Calculated properties

Within r2SCAN, neutral V_Bi (12-fold site) in La₇Bi₃N₂ in No. 139 (24-atom cell) is found to have an electronic density of states near the Fermi level (within about 0.4 eV) of 0.861 states/eV per atom.
Within SG4, YRe4Si2 in P42/mnm is found to have an electronic density of states near the Fermi level (within about 0.4 eV) of 0.483 states/eV per atom.
Within PBEsol, TiWCo3Al3 in P-4m2 is found to have an electronic density of states near the Fermi level (within about 0.4 eV) of 1.015 states/eV per atom, a spin polarization near the Fermi level of 0.56 % and a highest spin magnetic moment among all atomic sites of 0.150 μB.
Within PBEsol, yttrium hexaboride in No. 221 is found to have an electronic density of states near the Fermi level (within about 0.4 eV) of 0.124 states/eV per atom.
Zr_Sc in MgSc₂Co in No. 123 (1 in 16) was studied in r²SCAN+rVV10 (remark: doubtful: the average over energy may be far from the value at the Fermi level itself, and can even change the other way), where its electronic density of states near the Fermi level (within about 0.4 eV) equals 0.474 states/eV per atom and its spin polarization near the Fermi level equals 31.97 %.
Te substituting for P (9-fold site) in Ca2Ni12P7 in P-6 (1 in 14) was studied in HSE12, where its electronic density of states near the Fermi level (within about 0.4 eV) equals 0.319 states/eV per atom.
Within SCAN+rVV10, Se_B in YNi₃AuB in No. 162 (1 in 6) is found to have an electronic density of states near the Fermi level (within about 0.4 eV) of 0.475 states/eV per atom.
Within optB86b-vdW, Zr_Y in MgYRh in No. 157 (1 in 9) is found to have an electronic density of states near the Fermi level (within about 0.4 eV) of 0.591 states/eV per atom.